According to r2SCAN+rVV10, the actinium indium tin bromide AcInSn2Br8 in P-1 has a formation enthalpy of -1.24 eV/atom. According to DFT (r2SCAN), the titanium tungsten iron boride Ti2WFe5B2 in P4/mbm has a formation enthalpy of -0.24 eV/atom. According to DFT (r2SCAN), the uranium platinum antimonide U3Pt3Sb4 in I-43d has a formation enthalpy of -0.88 eV/atom. According to r2SCAN+rVV10, KUH2Cl8 in P-1 has a formation enthalpy of -1.61 eV/atom. According to DFT (r2SCAN), the magnesium rhodium antimonide MgRh2Sb in Fm-3m has a formation enthalpy of -0.54 eV/atom. According to r2SCAN+rVV10, anti-Ruddlesden-Popper Sr4Sb2O in I4/mmm has a formation enthalpy of -1.84 eV/atom. At the DFT (r2SCAN) level, the Hf-Cu-Zn compound Hf3CuZn12 in P4/mmm shows a formation enthalpy of -0.18 eV/atom. At the r2SCAN+rVV10 level, C2H6N8O3 in P-1 shows a formation enthalpy of -0.16 eV/atom. At the DFT (r2SCAN) level, the strontium tin germanide Sr2SnGe3 in Pnma shows a formation enthalpy of -0.52 eV/atom. At the r2SCAN+U level, HgMnSe2O8 in C2/m shows a formation enthalpy of -1.00 eV/atom. According to r2SCAN+rVV10, NH4TlCl4 in I4_1/a has a formation enthalpy of -0.80 eV/atom. According to DFT (r2SCAN), Co6Sn5B2 in P-62m has a formation enthalpy of 0.00 eV/atom. According to DFT (r2SCAN), MgAg2Au2 in C2/m has a formation enthalpy of -0.27 eV/atom. According to DFT (r2SCAN), the cerium iridium germanide CeIr2Ge2 in P4/nmm has a formation enthalpy of -0.86 eV/atom. At the DFT (r2SCAN) level, the Rh-Cu-Al compound Rh3CuAl2 in P4/mmm shows a formation enthalpy of -0.79 eV/atom. At the r2SCAN+U level, YbMnP2O8 in P-1 shows a formation enthalpy of -2.71 eV/atom. At the r2SCAN+U level, the barium copper iron fluoride Ba2Cu2FeF11 in P3_2 shows a formation enthalpy of -2.96 eV/atom. According to r2SCAN+U, the thallium chromium molybdenum fluoride TlCrMoF6 in C2/c has a formation enthalpy of -2.54 eV/atom. According to r2SCAN+rVV10, Tl2PbI2Cl2 in I4/mmm has a formation enthalpy of -0.96 eV/atom. At the DFT (r2SCAN) level, Ba3In2Ge2 in Immm shows a formation enthalpy of -0.66 eV/atom. At the r2SCAN+rVV10 level, Au3Cs8HBr4 in R-3m shows a formation enthalpy of -1.11 eV/atom. At the DFT (r2SCAN) level, the magnesium nickel indium germanide Mg3NiIn3Ge2 in P-62m shows a formation enthalpy of -0.14 eV/atom. At the DFT (r2SCAN) level, the yttrium copper silicide Y2CuSi2 in C2/m shows a formation enthalpy of -0.76 eV/atom. At the r2SCAN+U level, Cu3EuPb2Sr2O8 in P4/mmm shows a formation enthalpy of -1.88 eV/atom.